Simulation summary

Within r²SCAN+rVV10, an isolated slab with 8 metal-atom layers built from bulk ferroelectric Pca21 Hf₀.₅Zr₀.₅O₂ in the (101) orientation (polar along c, Hf and Zr ordered in alternate layers, positive face with 2 adsorbed H₂O minus 1 H⁺, negative face with 2 adsorbed H₂O plus 1 H⁺, all per 37 Å²) (remark: not checked against measurements) is found to have a vertical distance from cation layer 7 to cation layer 8, counted from the surface with positive bound charge of 1.770 Å.
Within r²SCAN+rVV10, a free-standing (111) film of 8 cation layers cut from polar orthorhombic (Pca21) HfO2 (polar axis c, with 4 × (O replaced by 2 F) on each face per 45 Å² cell) (remark: not checked against measurements) is found to have a vertical distance from cation layer 7 to cation layer 8, counted from the surface with positive bound charge of 3.368 Å.